baddeleyite-type HfO2, C_O–La_Hf complex, charge -1, on the O site with 4 Hf at 2.14 to 2.25 Å, atom: Hf with 6 O at 2.02 to 2.38 Å and 1 C at 2.09 Å, 2.1 Å from the defect by r2SCAN → Bader charge of Hf (ground state) 2.47 e, change in the Bader charge of Hf (from the perfect crystal) -0.18 e